gas-phase reaction Zr(NCO)(NMe2)3 → Zr(NMe2)3 + NCO / a collision-limit estimate on ωB97M-V//PBE0-D3(BJ) (remark: not checked against measurements) / log10 of the upper-bound first-order rate constant (s⁻¹) in the high-pressure limit at 200 °C -39.7 / log10 of the upper-bound first-order rate constant (s⁻¹) in the high-pressure limit at 300 °C -29.5 / log10 of the upper-bound first-order rate constant (s⁻¹) in the high-pressure limit at 400 °C -22.3
gas-phase reaction [MoCl5]2 → 2 MoCl5 / a collision-limit estimate on CCSD(T)//PBE0-D3(BJ) (remark: not checked against measurements; a ground state's spin is unsure; at the collision or kT/h limit) / log10 of the upper-bound first-order rate constant (s⁻¹) in the high-pressure limit at 300 °C 13.1
gas-phase reaction ReCp(CO)2(PH3) → ReCp(CO)(PH3) + CO / a collision-limit estimate on PBE0-D3(BJ) (remark: not checked against measurements; a ground state's spin is unsure) / log10 of the upper-bound first-order rate constant (s⁻¹) in the high-pressure limit at 200 °C -16.4 / log10 of the upper-bound first-order rate constant (s⁻¹) in the high-pressure limit at 300 °C -10.3 / log10 of the upper-bound first-order rate constant (s⁻¹) in the high-pressure limit at 400 °C -6.1
gas-phase reaction AuMe3(C2Me2) → AuMe3 + butyne, C2Me2: 2-butyne, butyne: 2-butyne / a collision-limit estimate on PBE0-D3(BJ) (remark: not checked against measurements) / log10 of the upper-bound first-order rate constant (s⁻¹) in the high-pressure limit at 200 °C 9.1 / log10 of the upper-bound first-order rate constant (s⁻¹) in the high-pressure limit at 300 °C 10.6 / log10 of the upper-bound first-order rate constant (s⁻¹) in the high-pressure limit at 400 °C 11.7
gas-phase reaction ReO3H → ReO3 + H / a collision-limit estimate on ωB97M-V//PBE0-D3(BJ) (remark: not checked against measurements) / log10 of the upper-bound first-order rate constant (s⁻¹) in the high-pressure limit at 200 °C -20.2 / log10 of the upper-bound first-order rate constant (s⁻¹) in the high-pressure limit at 300 °C -13.8 / log10 of the upper-bound first-order rate constant (s⁻¹) in the high-pressure limit at 400 °C -9.2
the gas-phase reaction TiCp2(NEtMe)2 → TiCp2(NEtMe) + NEtMe / a collision-limit estimate on ωB97M(2)//PBE0-D3(BJ) (remark: not checked against measurements) / log10 of the upper-bound first-order rate constant (s⁻¹) in the high-pressure limit at 200 °C -1.0 / log10 of the upper-bound first-order rate constant (s⁻¹) in the high-pressure limit at 300 °C 2.8 / log10 of the upper-bound first-order rate constant (s⁻¹) in the high-pressure limit at 400 °C 5.5
gas-phase reaction BCl3 → BCl2 + Cl / a collision-limit estimate on ωB97M-V//PBE0-D3(BJ) (remark: not checked against measurements) / log10 of the upper-bound first-order rate constant (s⁻¹) in the high-pressure limit at 200 °C -38.1 / log10 of the upper-bound first-order rate constant (s⁻¹) in the high-pressure limit at 300 °C -28.4 / log10 of the upper-bound first-order rate constant (s⁻¹) in the high-pressure limit at 400 °C -21.6
gas-phase reaction MoCpH(CO)3 → MoCp(CO)3 + H / a collision-limit estimate on r2SCAN-D4//PBE0-D3(BJ) (remark: not checked against measurements) / log10 of the upper-bound first-order rate constant (s⁻¹) in the high-pressure limit at 200 °C -14.0 / log10 of the upper-bound first-order rate constant (s⁻¹) in the high-pressure limit at 300 °C -8.7 / log10 of the upper-bound first-order rate constant (s⁻¹) in the high-pressure limit at 400 °C -5.0
the gas-phase reaction PCl2(NCO) → PCl2 + NCO / a collision-limit estimate on PBE0-D3(BJ) (remark: not checked against measurements) / log10 of the upper-bound first-order rate constant (s⁻¹) in the high-pressure limit at 200 °C -19.7 / log10 of the upper-bound first-order rate constant (s⁻¹) in the high-pressure limit at 300 °C -13.1 / log10 of the upper-bound first-order rate constant (s⁻¹) in the high-pressure limit at 400 °C -8.5
gas-phase reaction V(iPr)Cl3 → VCl3 + iPr / a collision-limit estimate on ωB97M(2)//PBE0-D3(BJ) (remark: not checked against measurements) / log10 of the upper-bound first-order rate constant (s⁻¹) in the high-pressure limit at 200 °C -0.7 / log10 of the upper-bound first-order rate constant (s⁻¹) in the high-pressure limit at 300 °C 2.8 / log10 of the upper-bound first-order rate constant (s⁻¹) in the high-pressure limit at 400 °C 5.2
gas-phase reaction Ir(Me-amd)(CO)2 → Ir(CO)2 + Me-amd, Me-amd: N,N'-dimethylacetamidinato / a collision-limit estimate on r2SCAN-D4//PBE0-D3(BJ) (remark: not checked against measurements; spin-orbit coupling is treated only roughly) / log10 of the upper-bound first-order rate constant (s⁻¹) in the high-pressure limit at 200 °C -26.1 / log10 of the upper-bound first-order rate constant (s⁻¹) in the high-pressure limit at 300 °C -18.2 / log10 of the upper-bound first-order rate constant (s⁻¹) in the high-pressure limit at 400 °C -12.6
gas-phase reaction ZrMe2 → ZrMe + Me / a collision-limit estimate on ωB97M-V//PBE0-D3(BJ) (remark: not checked against measurements; spin-contaminated; a ground state's spin is unsure) / log10 of the upper-bound first-order rate constant (s⁻¹) in the high-pressure limit at 200 °C -15.0 / log10 of the upper-bound first-order rate constant (s⁻¹) in the high-pressure limit at 300 °C -9.4 / log10 of the upper-bound first-order rate constant (s⁻¹) in the high-pressure limit at 400 °C -5.5